First-principles data

Q: What does PW91 give for Na2ZnNbO4 in P-6m2 (on the lattice of Na2ZnVO4)?
A: The electronic density of states near the Fermi level (within about 0.2 eV) is 0.110 states/eV per atom.

Q: What does LDA give for hcp Y in P63/mmc (+0.75% uniaxial strain along [11-20])?
A: The electronic density of states near the Fermi level (within about 0.2 eV) is 1.894 states/eV per atom, the average band velocity magnitude at EF is 2.631 10⁵ m/s, the total energy per atom referenced to zero strain is 0.340 meV per atom and the uniaxial stress σ (positive in tension) is 0.484 GPa.

Q: What does PBE give for body-centered cubic Ta (at 4 GPa)?
A: The electronic density of states near the Fermi level (within about 0.2 eV) is 1.303 states/eV per atom and the average band velocity magnitude at EF is 6.099 10⁵ m/s.

Task: estimate the PBEsol result for AuZn3 in P-6m2 (on the lattice of AuCu3).
Answer: electronic density of states near the Fermi level (within about 0.2 eV) 0.208 states/eV per atom and average band velocity magnitude at EF 10.51 10⁵ m/s

Q: What does PBE give for In2Al2NAs3 in R3m?
A: The electronic density of states near the Fermi level (within about 0.2 eV) is 0.089 states/eV per atom.

Q: What does PBEsol give for ZrN in P63/mmc (-0.75% uniaxial strain along [11-20])?
A: The electronic density of states near the Fermi level (within about 0.2 eV) is 0.260 states/eV per atom.

Q: What does GFN1-xTB (tight binding) give for PbSi4C3Ge2 in P3m1?
A: The electronic density of states near the Fermi level (within about 0.2 eV) is 0.155 states/eV per atom.

Q: What does PBE give for Ag3In3SnSb in Pm (+2.4% biaxial strain in the (010) plane) (remark: doubtful)?
A: The electronic density of states near the Fermi level (within about 0.2 eV) is 0.382 states/eV per atom and the total energy per atom referenced to zero strain is 2.936 meV per atom.

Q: What does PBE+D3(BJ) give for ReMoSSe3 in P3m1?
A: The electronic density of states near the Fermi level (within about 0.2 eV) is 0.578 states/eV per atom and the largest single-site spin moment (m_max) is 0.015 μB.

Task: estimate the r2SCAN result for SiGe in I-4m2.
Answer: electronic density of states near the Fermi level (within about 0.2 eV) 0.342 states/eV per atom and average band velocity magnitude at EF 13.63 10⁵ m/s

Task: estimate the r2SCAN result for L11 PtCu in R-3m.
Answer: electronic density of states near the Fermi level (within about 0.2 eV) 0.396 states/eV per atom and average band velocity magnitude at EF 7.909 10⁵ m/s

Q: What does PBEsol give for AgAlTe2 in R-3m?
A: The electronic density of states near the Fermi level (within about 0.2 eV) is 0.366 states/eV per atom and the average band velocity magnitude at EF is 5.246 10⁵ m/s.